Calculations on formation of the Pd(CO)2⁻ product ion from gas-phase Pd(CO)3⁻ by CO loss with ωB97M-V//ωB97X-D3(BJ) (remark: not checked against measurements) yield a dissociation energy at 0 K of 0.88 eV.
With ωB97M-V//ωB97X-D3(BJ), we obtain for gas-phase elimination of an atomic oxygen anion from SnOBr⁻ to leave SnBr (remark: not checked against measurements) a dissociation energy at 0 K of 5.11 eV.
Calculations on the gas-phase dissociation CH3CCl3⁺ (in loosely held pieces) → CH3CCl2⁺ + Cl (parent molecule: 1,1,1-trichloroethane) with ωB97M-V//ωB97X-D3(BJ) (remark: not checked against measurements) yield a dissociation energy at 0 K of 0.15 eV.
Calculations on the gas-phase dissociation SnCl2(NEtMe)⁺ → SnCl2⁺ + NEtMe with ωB97M-V//ωB97X-D3(BJ) (remark: not checked against measurements; the ion is at best metastable) yield a dissociation energy at 0 K of 3.07 eV.
Calculations on the gas-phase dissociation AlH(NHMe)⁺ → AlH⁺ + NHMe with ωB97M-V//ωB97X-D3(BJ) (remark: not checked against measurements) yield a dissociation energy at 0 K of 4.18 eV.
With ωB97M-V//ωB97X-D3(BJ), we obtain for the gas-phase dissociation GeCl2(OtBu)⁺ → GeCl2 + OtBu⁺ (rearranged) (remark: not checked against measurements; the ion is at best metastable) a dissociation energy at 0 K of -0.18 eV.
Calculations on the gas-phase dissociation SOCl⁺ → SO⁺ + Cl with ωB97M-V//ωB97X-D3(BJ) (remark: not checked against measurements) yield a dissociation energy at 0 K of 3.17 eV.
With ωB97M-V//ωB97X-D3(BJ), we obtain for H⁻ formation from gas-phase TaH⁻ by Ta atom loss (remark: not checked against measurements; an atom's spin-orbit lowering may be too small) a dissociation energy at 0 K of 2.27 eV.
Calculations on the gas-phase dissociation Si(NEtMe)(OMe)2⁻ → Si(OMe)2 + NEtMe⁻ with ωB97M-V//ωB97X-D3(BJ) (remark: not checked against measurements) yield a dissociation energy at 0 K of 2.58 eV.
With ωB97M-V//ωB97X-D3(BJ), we obtain for the gas-phase dissociation SnMe3(SiCl3)⁺ → SnMe2(SiCl3)⁺ + CH3 (remark: not checked against measurements) a dissociation energy at 0 K of 1.09 eV.
Calculations on formation of the SiH2⁻ product ion from gas-phase Si2H5⁻ by SiH3 loss with ωB97M-V//ωB97X-D3(BJ) (remark: not checked against measurements) yield a dissociation energy at 0 K of 3.22 eV.
Calculations on the gas-phase dissociation MoCl(NCMe)⁻ → Mo(NCMe) + Cl⁻ (NCMe: acetonitrile) with ωB97M-V//ωB97X-D3(BJ) (remark: not checked against measurements; spin-contaminated) yield a dissociation energy at 0 K of 1.69 eV.
With ωB97M-V//ωB97X-D3(BJ), we obtain for the gas-phase dissociation HfCl2(OMe)2⁻ → HfCl(OMe)2 + Cl⁻ (remark: not checked against measurements) a dissociation energy at 0 K of 1.90 eV.
Calculations on the gas-phase dissociation AlMe2(StBu)⁻ → AlMe(StBu) + CH3⁻ with ωB97M-V//ωB97X-D3(BJ) (remark: not checked against measurements) yield a dissociation energy at 0 K of 3.59 eV.
Calculations on gas-phase bond cleavage of the LiI cation yielding Li + I⁺ with ωB97M-V//ωB97X-D3(BJ) (remark: not checked against measurements) yield a dissociation energy at 0 K of 5.65 eV.
With ωB97M-V//ωB97X-D3(BJ), we obtain for gas-phase elimination of an atomic chlorine anion from CFClI⁻ to leave CFI (remark: not checked against measurements) a dissociation energy at 0 K of 1.44 eV.